DFT results

| Crystal | System | Method | Remark | 0 K thermochemical threshold energy [eV] |
|---|---|---|---|---|
| the gas-phase dissociative ionization e⁻ + Co(SiH3)(CO)2 → Co(CO)2 + SiH3⁺ + 2 e⁻ | - | PBE0-D3(BJ)//ωB97X-D3(BJ) | not checked against measurements; the double hybrid and the other functionals disagree; a ground state's spin is unsure | 10.14 |
| dissociative electron capture by gaseous WOCl to give WO⁻ and atomic chlorine | - | r2SCAN-D4//ωB97X-D3(BJ) | not checked against measurements | 3.81 |
| gas-phase dissociative ionization e⁻ + c-C4H3F5 → C4H3F4 (SMILES F[C]1CC(F)C1(F)F) + F⁺ + 2 e⁻ | parent molecule: 1,1,2,2,3-pentafluorocyclobutane | PBE0-D3(BJ)//ωB97X-D3(BJ) | - | 22.33 |
| dissociative electron capture by gaseous WHF$_{3}$ to give WF$_{3}$⁻ and atomic hydrogen | - | ωB97M-V//ωB97X-D3(BJ) | not checked against measurements | 1.65 |